A-type La2O3, Al_La-Y_La associate, charge -1, spin 1/2, about Cs symmetry, nucleus: La with 7 O at 2.34 to 2.74 Å, 3.98 Å from the atom with the most spin, mean of 2 alike; PBEsol on HSE06 geometries (remark: the isotropic part lacks core polarization); isotropic ¹³⁹La hyperfine coupling a 22.2 MHz; axial ¹³⁹La hyperfine coupling b (A∥ = a + 2b) -0.39 MHz